Simulation summary

C5H6O6U [P21/c] by r²SCAN+rVV10 => Bader volume averaged over U sites 14.8 Å³, Bader volume averaged over H sites 5.9 Å³, Bader volume averaged over C sites 7.1 Å³, Bader volume averaged over O sites 16.7 Å³
rhombohedral In2Zn2S5 [No. 160] by r²SCAN+rVV10 => Bader volume averaged over Zn sites 13.4 Å³, Bader volume averaged over In sites 16.8 Å³, Bader volume averaged over S sites 27.2 Å³
monoclinic K6AtCl5 [No. 12] by DFT-HSE06 => calculated minimum direct energy gap 5.14 eV, calculated band gap including spin-orbit coupling 4.44 eV, calculated min. direct gap (incl. SOC) 4.44 eV
triclinic LaAgSe2O8 [No. 2] by r²SCAN shifted to the HSE06 gap => refractive index at 589 nm nearly normal to the ab plane 1.80, refractive index at 589 nm for light polarized at 17° to b 1.83, refractive index n at 20° from [100] (λ = 589 nm) 1.86